r2SCAN gives GeO4Zr (Cmmm) a high-frequency dielectric constant ε_∞ of 4.49, a lowest optical phonon frequency of 132 cm^-1, a maximum zone-center phonon frequency with LO-TO splitting of 818 cm^-1, a maximum principal refractive index n_max of 2.20 and a max. principal BEC of Zr of 6.07 e.

r2SCAN gives F3OTa (Imm2) a high-frequency dielectric constant ε_∞ of 3.19.

r2SCAN predicts that Cs3NbO8 (I-42m) has a high-frequency dielectric constant ε_∞ of 2.81, a lowest zone-center optical phonon frequency of 41 cm^-1, a maximum zone-center phonon frequency with LO-TO splitting of 908 cm^-1 and a mean polar phonon frequency of 66 cm^-1.

r2SCAN predicts that Mg5ScAl7Si5N18 (P1) has a high-frequency dielectric constant ε_∞ of 4.29, a lowest zone-center optical phonon frequency of 125 cm^-1, a maximum zone-center phonon frequency with LO-TO splitting of 1019 cm^-1 and a mean polar phonon frequency of 481 cm^-1.